Compound; System; Theory; Remark; Result
O vacancy in amorphous In2O3 (in cells of 150 atoms); mean value over the sites; HSE06 + transition-state theory with r2SCAN prefactors; "a learned potential made the glass; not checked against measurements; leaves out hops that are too fast for the theory, which lowers the mean"; "log10 of the lowest-barrier hop's rate per second (charge +2, the vacancy moves, at 100 °C) 4.0; log10 of the lowest-barrier hop's rate per second (charge +2, the vacancy moves, at 250 °C) 6.6; log10 of the lowest-barrier hop's rate per second (charge +2, the vacancy moves, at 400 °C) 8.0"
bare (110)-oriented tungsten surface; "surface W atom (bonded to 10 W, and to 2 C of the adsorbate; level with the adsorbate-free surface's top heavy atom; one of 2 alike) beside intact adsorbed HfCp(NMe2)3, θ = 0.88 nm⁻²"; r2SCAN on r2SCAN+rVV10 geometries; partly dissociated, with a bond stretched by over 18%; "Bader charge of W (ground state) 0.28 e; Bader charge of W (with the core hole, counting its charge) -0.33 e"
P diffusion along the Σ3(112)[1-10] symmetric tilt GB in fcc Ir; -; RPBE; the same calculation in r2SCAN missed its lab check; "energy of the substitutional P above the most stable state of P there 0.24 eV; energy of the pair of substitutional P and a vacancy on Ir sites above the most stable state of P there 0.98 eV; energy of the P interstitial or interstitialcy above the most stable state of P there 0.00 eV"
gas-phase conversion of TaH2Cl3 to TaH3Cl2 via protonolysis by H2 with release of HCl; -; ωB97M-V//ωB97X-D3(BJ); "this method missed its lab check on activation energies; the saddle lies below the separated products"; activation enthalpy at 298 K (from separated reactants, singlet path) 124.7 kJ/mol